Computed values

Formula	Space group	System	Theory	Remark	Result
a single Ir adatom at a B step (with a triangular microfacet), with In in every second site of its edge, of Ir(111)	-	-	DFT (PBEsol)	the same calculation in r2SCAN+rVV10 missed its lab check on barriers; the adatom is metastable, as it's lower once it enters or rearranges the surface; it may sink or react before it hops; the added element's arrangement is assumed	activation energy for step descent via the exchange mechanism, starting at the upper edge 0.411 eV; Ehrlich-Schwoebel (ES) barrier, exchange mechanism, as descent saddle minus terrace saddle -0.120 eV
HCOOH(ads) → CHOH(ads) + O(ads) on Ru(0001) with 1.3 nm⁻² of preadsorbed 1,5-cyclooctadiene	-	1.59 nm² cell, cod: 1,5-cyclooctadiene	harmonic transition-state theory on optB88-vdW//rev-vdW-DF2	the same calculation in rev-vdW-DF2 missed its lab check on clean surfaces' barriers; an adsorbed state may be short-lived	log10 of the reverse rate coefficient in s⁻¹ per surface site at 300 °C, for unit coverages of the reacting species 2.7
periclase (magnesia)	-	Fe(Mg), charge +2, spin 2, about D4h symmetry, nucleus: Fe with 6 O at 1.90 to 2.09 Å, part of the defect and with the most spin	DD-PBE0 on HSE06 geometries	transition-metal guests' couplings missed their lab check; the orbital term is left out, and may be large	A_iso(⁵⁷Fe) -16.5 MHz; ⁵⁷Fe dipolar hyperfine parameter A_dip (A∥ = A_iso + 2A_dip) 2.93 MHz
amorphous In-Ga-Zn oxide (In:Ga:Zn = 3:1:2)	-	nearest metal to an H on metal at interstitial H (charge -1)	r2SCAN ΔSCF	not checked against measurements; a learned potential made the glass; without the cell's charged background, about 0.2 eV higher per unit of positive charge; some sites aren't minima in HSE06; some sites include a lasting rearrangement of the glass; most sites probably have a lower form	mean Zn 2p binding-energy shift of the 6 sites coordinated by 3 O and 1 H, referenced to the mean for Zn in the defect-free film 0.01 eV; mean Zn 2p binding-energy shift of the 7 sites coordinated by 4 O and 1 H, referenced to the mean for Zn in the defect-free film 0.09 eV
Si_C near the SiO2/4H-SiC heterointerface, model 3 with both polar faces	-	in 4H-SiC, 3.0 Å from interface 2 on the C face (000-1) facing SiO2, bonded to 4 Si	TASK	one site in one model; the same calculation in HSE06 missed its lab check	U_eff = E(q+1) + E(q−1) − 2E(q) at q = +1 0.56 eV; U_eff = E(q+1) + E(q−1) − 2E(q) at q = 0 2.83 eV
amorphous In-Zn oxide (In:Zn = 1:5)	-	Zn atom (bonded to 4 O; 3.50 Å from the defect) at an O vacancy (charge +2; the missing O was bonded to 2 In and 2 Zn; nearest metals Zn at 2.3 Å, Zn at 2.4 Å, In at 2.4 Å, In at 2.7 Å and Zn at 2.9 Å)	DFT (r2SCAN)	not checked against measurements; a learned potential made the glass; without the cell's charged background, about 0.2 eV higher per unit of positive charge; with the core hole its sign may differ	Zn 1s binding energy shift without final-state effects, relative to the Zn average in the defect-free film 0.11 eV; initial-state Zn 1s core-level shift (CLS) from the same atom's binding energy in the pristine structure 0.17 eV
vacuum-separated Hf0.5Zr0.5O2 (112) slab containing 8 cation planes and constructed from the tetragonal structure (space group P42/nmc)	-	indices based on a 3.6 × 3.6 × 5.2 Å unit cell, layered Hf/Zr ordering, 5 adsorbed H2O per face, 37 Å² surface cell	r2SCAN+rVV10	this method missed its lab check; it may have no barrier to the lower form; rough, as the bare film leaves this phase; only metastable	E_ads per H2O on the clean slab (negative if exothermic) -1.212 eV
gas-phase dissociation Co(CO)2(NO)(thf) → Co(CO)(NO)(thf) + CO	-	thf: tetrahydrofuran	B2GP-PLYP-D3(BJ)//ωB97X-D3(BJ)	not checked against measurements	D_0 1.68 eV
CCCHCCF* → CCCHCC* + F*, Al/Cu-terminated θ-CuAl2(101)	-	-	r2SCAN+rVV10//rev-vdW-DF2	the same calculation in rev-vdW-DF2 missed its lab check	activation barrier relative to the adsorbed reactant 0.49 eV
hydrogenated amorphous silicon carbonitride (SiCN:H) with 21% H (modelled as Si46N32C26H28)	-	reaction Si-H + HBr → Si-Br + H2 of one molecule with one Si-H bond, at one 1.49 Å bond picked for a low transition state, with the attacked Si bonded to 1 H and 3 C, and the leaving H to 1 Si	PBE0-D3(BJ) on r2SCAN+rVV10 geometries	the same calculation in r2SCAN+rVV10 missed its lab check on reaction energies; the glass is a bond-switching model; this glass's gap and easiest reactions may be those of defects	energy change on reaction (starting from the free gas and the empty glass, by-product lost to the gas phase, negative if energetically favoured) -1.06 eV
alpha-aluminium oxide	R-3c	Mg(Al)–Cl(O) complex, charge +1, spin 1/2, about C1 symmetry, nucleus: Al with 5 O at 1.77 to 2.02 Å and 1 Cl at 2.26 Å, 2.02 Å from the atom with the most spin	r2SCAN on HSE06 geometries	this charge is never the stable one; the isotropic part lacks core polarization	a_iso(²⁷Al) -9.39 MHz; ²⁷Al anisotropic hyperfine constant b (A∥ = a + 2b) 0.62 MHz
adsorbed H2O2 on clean In0.5Ga0.5As(110)	-	coverage 0.69 per nm², reacted: split into OH (on As) and OH (on Ga), 1 O-O bond opened	ωB97M-V//r2SCAN+rVV10	the same calculation in r2SCAN+rVV10 missed its lab check; the alloy is an ordered stand-in; other products may be lower	reactive adsorption energy from the gas (negative if exothermic) -3.60 eV
W_Si at the CoSi2(111)/Ru(0001) coincidence interface (Si-terminated CoSi2)	-	solute coverage 1 atom per 0.86 nm², 7:13 coincidence cell, 5.2° rotation, Ru strained 2% and 2%	DFT (r2SCAN)	not checked against measurements; an idealized interface, with no sites tried inside the Ru; the conductor would break within itself first	E_seg,FS referenced to a substitutional solute in bulk CoSi2, solute on the Ru fracture surface, negative if attractive 2.59 eV
the reaction SiHF2* → SiHF* + F* on Si-terminated HfSi(210) (axes b < c < a)	-	-	r2SCAN+rVV10//rev-vdW-DF2	the same calculation in rev-vdW-DF2 missed its lab check	activation barrier relative to the adsorbed reactant 0.35 eV
CoH(PF3)4* → CoH(PF3)3* + PF3* on the Co/Si-terminated CoSi(100) surface with 20.5 preadsorbed Co atoms/nm²	-	cell cross-section 1.56 nm^2	RPBE//rev-vdW-DF2	may include the slab's own magnetism; it may split as it lands; the path may rise further; only an estimate, as no saddle converged; further bonds break past the saddle; the reactant is unbound in this method, so this means little	activation barrier relative to the adsorbed reactant 0.32 eV
wurtzite aluminum nitride	P63mc	V(N)–Ca(Al) complex, most favourable atomic arrangement for each defect charge	DFT (r2SCAN)	not checked against measurements	lowest principal elastic dipole moment at charge +2 and E_F = E_v (positive sign: defect expands the lattice) 13.3 eV; intermediate principal component of the defect elastic dipole in charge state +2, Fermi energy at the valence-band maximum, positive for a defect that expands the host 13.8 eV; maximum principal elastic dipole, charge +2, E_F − E_VBM = 0 (positive for expansion) 23.9 eV